Simulation summary

optB88-vdW gives Ni₂CoPd [F-43m] (remark: doubtful: it includes the strain energy of another functional's geometry) a heat of formation of 0.2 eV per atom.
vdW-DF gives VTi₂Hf₂N₅ [Imm2] (remark: doubtful: it includes the strain energy of another functional's geometry) a heat of formation of -1.7 eV per atom.
MACE-MPA-0+D3(BJ) (machine-learned potential) gives ZrGeSi₂O₈ [P1] a heat of formation of -2.7 eV per atom.
DFT (PBE) gives CoMnTe₂ [P-3m1] a heat of formation of 0.0 eV per atom.
SevenNet-l3i5 (machine-learned potential) gives PdPtSi2 [Pmc21] a heat of formation of -0.6 eV per atom.
PBE+D3(BJ) gives Sb₂Se [P4/nmm] a heat of formation of 0.1 eV per atom.
DFT-LDA predicts that cotunnite-type plumbous fluoride (remark: doubtful: it includes the strain energy of another functional's geometry) has a heat of formation of -2.5 eV per atom. When PbF2 (Pnma) is measured, the formation enthalpy is -666 kJ/mol (PbCl2 type).
AM05 predicts that Y3CCl5 [P-62m] has a heat of formation of -1.3 eV per atom.
rev-vdW-DF2 predicts that GeSSe [P3m1] has a heat of formation of -0.2 eV per atom.
PBE+U predicts that LaAlMnO5 [P31] has a heat of formation of -2.9 eV per atom.
DFT (PBEsol) predicts that HgPb₃S₂Se₂ [Cm] (remark: doubtful: it includes the strain energy of another functional's geometry) has a heat of formation of -0.3 eV per atom.
MACE-MPA-0 (machine-learned potential) predicts that Sn₈AuNi [C222] has a heat of formation of -0.1 eV per atom.
DFT (PBE) predicts that Pt₃HfSi₄ [Pm] has a heat of formation of -0.6 eV per atom.
SCAN predicts that Zr₂HfMg [Pmm2] (remark: doubtful: it includes the strain energy of another functional's geometry) has a heat of formation of 0.1 eV per atom.
DFT (PBE) predicts that MoTiZr₂Si₈ [P2] has a heat of formation of -0.5 eV per atom.
DFT (PBE) gives Co₄Mg₁₇Ba₂ [I-42m] a heat of formation of 0.1 eV per atom.